Computed values

formula & symmetry & case & theory & result \\
\hline
RuCo2PtSi8 & P2/m & - & DFT (PBEsol) & mean distance from the Pt site to its 8 nearest neighbours 2.492 Å \\
Nb-Bi compound NbBi & I41md, no. 109 & +1.6% biaxial strain in the (001) plane & DFT (PBE) & lattice constant a 3.916 Å; lattice constant c 12.32 Å; density 10.61 g/cm³; mean distance to the nearest neighbour 2.905 Å; shortest distance from Nb to its first shell of neighbours 2.905 Å; longest distance from Nb to its first shell of neighbours 2.923 Å \\